Calculated properties

With HSE06 on r2SCAN geometries, we obtain for an O atom (bonded to 2 Ga and 1 Zn at 1.83 to 1.90 Å) (the higher in coupling of 2 such) in gallium zinc oxide (amorphous, 1 Ga per 1 Zn) (defect-free, quenched sample 8) (remark: such values missed their lab check; a learned potential made the glass) an electric quadrupole coupling constant C_Q of the O-17 nucleus of 6.08 MHz.
Calculations on a Ga atom (bonded to 4 O; 3.10 Å from the defect) at an O vacancy holding one H (charge +1; as H on metal; the missing O was bonded to 3 Ga; nearest metals Ga at 1.8 Å, Ga at 2.1 Å, Ga at 2.9 Å, Ga at 3.1 Å and Ga at 3.7 Å) in gallium zinc oxide (amorphous, 5 Ga per 1 Zn) with r2SCAN meta-GGA (remark: such values missed their lab check; a learned potential made the glass; includes a lasting rearrangement of the glass) yield a ⁷¹Ga quadrupolar coupling constant C_Q of 14.3 MHz and an asymmetry parameter η of the electric field gradient tensor of 0.56.
Calculations on gaseous SnMe2(NH2)2 (name: diamidodimethyltin) with G0W0@ωB97X-D3(BJ)//ωB97X-D3(BJ) (remark: not checked against measurements) yield an IE of occupied level 2, numbered from the top with degenerate levels merged of 10.2 eV, an IE of occupied level 3, numbered from the top with degenerate levels merged of 10.5 eV, an IE of occupied level 4, numbered from the top with degenerate levels merged of 11.0 eV, an IE of occupied level 5, numbered from the top with degenerate levels merged of 12.8 eV, an IE of occupied level 6, numbered from the top with degenerate levels merged of 14.2 eV and an IE of occupied level 7, numbered from the top with degenerate levels merged of 14.4 eV.
With HSE06 on r2SCAN+rVV10 geometries, we obtain for layered hexagonal AlN co-doped with 16.7 cat% Zn and 16.7 cat% Ti, held flat (clamped to the wurtzite phase's (0001) plane at -1% biaxial strain, one quasi-random Al32Zn8Ti8N48 cell) (remark: this method missed its lab check) a calculated E<sub>gap</sub> (counting any defect levels) of 1.64 eV.